DFT results

Formula, Space group, Case, Functional, Remark, Result
B6P5Sb, Cm, "S substituting for P (site 4 of 5), 1 in 10", LDA, doubtful: it includes the strain energy of another functional's geometry, ΔE_sub 1.4 eV
scandium rhodium arsenide ScRhAs, P-62m, "(10-10)-oriented surface, 22.7 Å film", MS0, doubtful: it includes the strain energy of another functional's geometry, surface energy σ 1.7 J m⁻²
H2Cd2O3, P-3m1, "2D slab, 1 layer", HSE06+D3, -, z_max − z_min of the atomic positions 6.870 angstrom; lattice parameter a 3.428 angstrom
Pd-Cu-Bi compound Pd9CuBi2, P4/mmm, -, r²SCAN, -, electronic DOS in a window of about ±0.4 eV centered on the Fermi energy 0.629 states/eV per atom
Han purple (CuBaSi2O6), I4/mmm, "neutral H interstitial, 40-atom cell", PBEsol+SOC, -, net magnetic moment of the simulation cell (spin only) 4.997 μ_B; largest single-site spin moment (m_max) 0.806 μ_B; largest single-atom μ_orb (magnitude) 0.103 μ_B
tin bismuth phosphide Sn4Bi2P, R-3m, -, HISS, -, electronic DOS in a window of about ±0.4 eV centered on the Fermi energy 0.331 states/eV per atom
Au-Ag-Sn compound Au3Ag7Sn, P3m1, "neutral Sn self-interstitial, 33-atom cell, from the pure elements", TM, doubtful: it includes the strain energy of another functional's geometry, formation energy E_f -1.5 eV
bismuth titanium oxide Bi2Ti2O7, C2/m, "(110)-oriented surface, 16.7 Å film", r²SCAN, -, surface energy σ 0.5 J m⁻²
NiAuSn4, P21/c, -, rev-vdW-DF2, -, electronic DOS in a window of about ±0.4 eV centered on the Fermi energy 0.434 states/eV per atom
arsenopyrite-type RhP2, P21/c, -, r²SCAN, -, V/N 15 Å^3/atom
Zr6InC, R-3, "(11-20) surface, 8.5 Å film", HSE06, -, work function 3.4 eV
Mo3CoNi2Si3, Imm2, -, r²SCAN, -, lattice parameter a 3.708 angstrom; unit-cell edge length b 4.054 angstrom; cell parameter along the c axis 17.07 angstrom; density 7.096 g/cm³; average nearest-neighbor distance ⟨dNN⟩ 2.372 angstrom; shortest interatomic distance d_min 2.346 angstrom